Simulation summary

CH₃Cl* → CH₃* + Cl* on the Al-terminated Ni₂Al₃(10-11) surface; optB88-vdW//rev-vdW-DF2 (remark: not checked against measurements); surface reaction energy ΔE, each adsorbate in its own cell: -2.72 eV